Calculated properties

[DD-PBE0 on HSE06 geometries] wurtzite GaN (space group P6_3mc), (Al_Ga + B_Ga) complex, charge +1, spin 1/2, about Cs symmetry, nucleus: Ga with 4 N at 1.93 to 1.95 Å, 1.94 Å from the atom with the most spin, mean of 2 alike (remark: the isotropic part lacks core polarization): isotropic hf interaction constant a of ⁶⁹Ga = -93.7 MHz, ⁶⁹Ga anisotropic hyperfine parameter b (A∥ = a + 2b) = 0.79 MHz
[DD-PBE0 on HSE06 geometries] β-Ga2O3, (Ti_Ga + V_Ga) complex, charge +1, spin 1/2, on the Ga site with 4 O at a mean 1.84 Å and the Ga site with 4 O at a mean 1.84 Å, about C2 symmetry, nucleus: Ga with 6 O at 1.91 to 2.09 Å, 4.48 Å from the atom with the most spin, mean of 2 alike (remark: the ground state is unsure; may be spin-contaminated; the isotropic part lacks core polarization): isotropic hf interaction constant a of ⁶⁹Ga = 32.9 MHz, ⁶⁹Ga anisotropic hyperfine parameter b (A∥ = a + 2b) = -0.16 MHz